First-principles data

## In2O3 etching by aqueous HF2⁻ plus NH4⁺ (cluster In(OH)2(H2O)-OIn(OH)2(H2O), In-O bond broken), 3 further explicit waters, etchant at 1 mol/L, its parts already together, a path on which the metal first binds the new group
ωB97M-V/SMD//B3LYP-D4 results
remark: this method missed its lab check; includes the metal's uptake of water; the metal may hold too few waters; forms with a further bridge, which can be much lower, were left out
relative electronic energy of the pre-reactive complex (separated reactants set to zero): -159.3 kJ/mol
electronic energy of the first intermediate (bond intact, new non-water ligand on the metal) relative to the separated reactants: -165.6 kJ/mol
second-transition-state electronic energy ΔE measured from the isolated reactants (In–F bond making): -143.6 kJ/mol
ΔEel of INT2 vs. separated reactants (scissile bond intact, new non-aqua ligand on the metal): -166.5 kJ/mol
electronic energy of the indium–oxygen bond cleavage transition state (TS3) referenced to the infinitely separated reactants: -134.5 kJ/mol

## aqueous cleavage of the Si-H bond of Si(OH)-H on an edge of a ten-atom cage cut from silicon and capped with H, as on a (100) face (a cluster model of silicon) by water (helped by NH3), 3 further explicit waters, etchant at 1 mol/L, associative path
ωB97M-V/SMD//B3LYP-D4 results
remark: this method missed its lab check
relative electronic energy of the pre-reactive complex (separated reactants set to zero): -52.6 kJ/mol
Eel(TS1) − Eel(separated reactants) for Si–O bond formation with H transfer: -14.3 kJ/mol
electronic energy ΔE of the first intermediate (an adduct) with the separated reactants as zero: -34.1 kJ/mol
Eel(INT2, bond cleaved, new group on the center) − Eel(separated reactants): -2.2 kJ/mol
ΔEel of the H-transfer transition state TS3 vs. separated reactants: 3.3 kJ/mol
Eel(product complex) − Eel(separated reactants): -105.5 kJ/mol

## attack of H3PO4(aq) that breaks the Si–N bond of Si(NH2)3-NH2 (a cluster representing silicon nitride), 1 further explicit water, etchant at 1 mol/L, associative path
ωB97M-V/SMD//B3LYP-D4 results
remark: this method missed its lab check
relative electronic energy of the pre-reactive complex (separated reactants set to zero): -92.5 kJ/mol
Eel(TS1) − Eel(separated reactants) for Si–O bond formation with H transfer: -74.3 kJ/mol
ΔEel(separated reactants → intermediate adduct): -174.9 kJ/mol
electronic energy ΔE of the second TS (rupture of the Si–N bond) measured from the separated reactants: -112.2 kJ/mol
Eel(product complex) − Eel(separated reactants): -215.7 kJ/mol

## HF attack on the germanium model cluster Ge(GeH3)(OH)2-GeH3 with Ge–Ge bond rupture in aqueous solution, 1 further explicit water, etchant at 1 mol/L, direct path with no adduct
ωB97M-V/SMD//B3LYP-D4 results
remark: this method missed its lab check
relative electronic energy of the pre-reactive complex (separated reactants set to zero): -31.7 kJ/mol
electronic energy of the first transition state relative to the separated reactants (Ge-F forms, Ge-Ge breaks and H transfer): 124.3 kJ/mol
electronic energy of the reaction intermediate (bond broken, new group bound to the centre) relative to the isolated reactants: 101.7 kJ/mol
ΔE_elec of the H-transfer transition state TS2 vs. separated reactants: 105.9 kJ/mol
Eel(product complex) − Eel(separated reactants): -47.2 kJ/mol

## Si–C bond cleavage by aqueous HF2⁻ in the low-k organosilicate cluster model Si(OH)3-CH3, 4 further explicit waters, etchant at 1 mol/L, associative path
ωB97M-V/SMD//B3LYP-D4 results
remark: this method missed its lab check
relative electronic energy of the pre-reactive complex (separated reactants set to zero): -52.9 kJ/mol
TS1 electronic energy relative to the free reactants (Si-F bond forms): 4.0 kJ/mol
ΔEel(separated reactants → intermediate adduct): -17.3 kJ/mol
electronic energy of the second transition state (Si–C bond breaking with hydrogen transfer) with respect to the isolated reactants: 89.0 kJ/mol
Eel(product complex) − Eel(separated reactants): -150.4 kJ/mol

## OH⁻ attack in water that cleaves the Ge–O bond of Ge(OH)3-OSiH3 (a molecular model of SiGe oxide), 2 further explicit waters, etchant at 1 mol/L, associative path
ωB97M-V/SMD//B3LYP-D4 results
remark: this method missed its lab check
relative electronic energy of the pre-reactive complex (separated reactants set to zero): -89.0 kJ/mol
Eel(TS1) − Eel(separated reactants) for Ge–O bond formation with H transfer: -62.5 kJ/mol
ΔEel(separated reactants → intermediate adduct): -113.3 kJ/mol
electronic energy ΔE of the second TS (rupture of the Ge–O bond) measured from the separated reactants: -82.7 kJ/mol
Eel(product complex) − Eel(separated reactants): -99.1 kJ/mol

## aqueous cleavage of the Si-O bond of Si(OH)3-OGe(OH)3 (a cluster model of SiGe's oxide) by HF2⁻ with NH4⁺, 3 further explicit waters, etchant at 1 mol/L, its parts already together, associative path
ωB97M-V/SMD//B3LYP-D4 results
remark: this method missed its lab check
relative electronic energy of the pre-reactive complex (separated reactants set to zero): -75.9 kJ/mol
TS1 electronic energy relative to the free reactants (Si-F bond forms): -37.9 kJ/mol
electronic energy ΔE of the first intermediate (an adduct) with the separated reactants as zero: -64.8 kJ/mol
ΔE_elec of the H-transfer transition state TS2 vs. separated reactants: -58.9 kJ/mol
ΔEel(separated reactants → adduct IM2): -60.1 kJ/mol
electronic energy of the silicon–oxygen bond cleavage transition state (TS3) referenced to the infinitely separated reactants: -58.6 kJ/mol

## oxidation of the Ge–Ge bond in the germanium cluster model Ge(OH)F2–GeH3 by HO2⁻ in aqueous solution, 3 further explicit waters, etchant at 1 mol/L, multistep oxidation
ωB97M-V/SMD//B3LYP-D4 results
remark: this method missed its lab check
relative electronic energy of the pre-reactive complex (separated reactants set to zero): -66.3 kJ/mol
electronic energy of the first transition state relative to the separated reactants (Ge-O forms and Ge-Ge breaks): -23.9 kJ/mol
electronic energy of the intermediate relative to the separated reactants (with the bond broken and nothing in its place): -105.1 kJ/mol
Eel(product complex) − Eel(separated reactants): -499.9 kJ/mol